compound	space group	case	method	remark	result
unimolecular dissociation pathway Al(SH)3⁻ → SH⁻ + Al(SH)2 in vacuum	-	-	ωB97M-V//ωB97X-D3(BJ)	not checked against measurements	dissociation energy at 0 K 2.47 eV
monoclinic hafnium(IV) oxide	P21/c	Ti replacing Hf complexed with a N interstitial (Ti_{Hf}–N_{i}), charge -1, at a 3-fold site of O, C1 symmetry, local vibrational mode: the only one, mainly a stretch of O-N	PBEsol at r2SCAN's lattice	its lab check passed, but had no case like this; the structure may be metastable in r2SCAN	harmonic wavenumber 952 cm-1
O vacancy holding one H in amorphous Ga-Zn oxide (Ga:Zn = 5:1)	-	total charge 0, r(H–Ga) = 1.68 Å, r(H–Zn) = 1.76 Å, r(H···O) = 2.43 Å to the nearest O	r²SCAN	a learned potential made the glass	Bader charge of H -0.44 e
InGaZnO4 (amorphous, quench rate = 3 K/ps)	-	O atom (bonded to 2 In, 1 Ga and 1 Zn at 1.85 to 2.52 Å), quenched structure 8, no defects	LAK on r2SCAN geometries	such values missed their lab check; a learned potential made the glass	quadrupole coupling C_Q of ¹⁷O 3.04 MHz
W(110) surface, no adsorbates or surface termination groups	-	reaction N2H4 → NHNH2* + H* (dissociative adsorption), 1.13 nm² slab cell	RPBE//r2SCAN+rVV10	r2SCAN+rVV10 missed its lab check on barriers	activation barrier (from the adsorbed state) 0.71 eV; transition-state energy (relative to the separated reactants) -0.31 eV; reverse barrier 1.89 eV
hydroxylated α-cristobalite SiO2(101) (single silanols, 4.9 OH/nm²)	-	Zr atom (in C6H17N2OZr; bonded to 2 N and O, and to 2 O of the surface) of the adsorbed product of the step O-Zr(NEtMe)3* + H2O → O-Zr(NEtMe)2(OH)* + HNEtMe (earlier: Zr(NEtMe)4 binds at O-H and loses NEtMe as HNEtMe), θ = 0.61 nm⁻²	r2SCAN on r2SCAN+rVV10 geometries	the product may have lower forms	Bader charge of Zr (ground state) 2.49 e; Bader charge of Zr (with the core hole, counting its charge) 2.46 e; adsorbate's gain of Bader electrons with the core hole (which overstates the charge transfer) 0.22
lanthanum sesquioxide	P-3m1	A-type structure, in shear on (0001) along [-12-10], other stresses relaxed	r²SCAN	the indices depend on the axes' setting, which may be turned 180° about c from the usual one	volume change (at 21% shear strain) 6.3 %
protolytic elimination of HCl from MoOCl3 + CH3OH to form MoO(CH3O)Cl2 in the gas phase	-	-	ωB97X-D3(BJ)	-	Mo-O distance (new bond in the first product) 1.84 Å; Mo-O Mayer bond order (new bond in the first product) 1.02; Hirshfeld charge on the Mo in the first product 0.81 e; H-Cl distance (new bond in the second product) 1.28 Å; H-Cl Mayer bond order (new bond in the second product) 0.99
sandwich of non-crystalline Al2O3 between TiN(001) slabs (oxygen content raised by 5.2 atoms per nm²)	-	O on N's site (in the electrode's outer plane; nearest its centre are O at 0.0 Å, Ti at 2.1 Å and Ti at 2.2 Å) in a stack	PBEsol on r2SCAN geometries	atoms' shifts narrowly missed their lab check; one small model of the interface; the stack has a lower, rebuilt form	initial-state N 1s binding-energy shift caused by the defect (mean over 4 atoms 3.0 Å from the defect's centre) 0.01 eV
adsorbate-free Mo (110) facet	-	C atom (bonded to 3 H and C; C-C 1.51 Å) of intact adsorbed acetone, θ = 0.89 nm⁻²	PBEsol ΔSCF on r2SCAN+rVV10 geometries	-	core-level C 1s binding energy (from the Fermi level, calibrated to one measured line) 284.54 eV
gas-phase dissociative electron attachment e⁻ + PH2(NMe2) → PH2 + NMe2⁻	-	-	r2SCAN-D4//ωB97X-D3(BJ)	not checked against measurements	thermochemical threshold energy at 0 K 2.07 eV
adsorbate-free Ru (0001) facet	-	surface Ru atom (bonded to H and 9 Ru, and to Si of the adsorbate; 0.1 Å above the adsorbate-free surface's top heavy atom; one of 3 alike) beside reacted SiH3Cl (split into ClSi (on Ru) and 3 × H (on Ru)), θ = 0.99 nm⁻²	r2SCAN+rVV10	other products may be lower	bond length Ru-H 1.79 Å; shortest bond length Ru-Ru 2.62 Å; longest bond length Ru-Ru 2.83 Å; bond length Ru-Si (to the adsorbate) 2.34 Å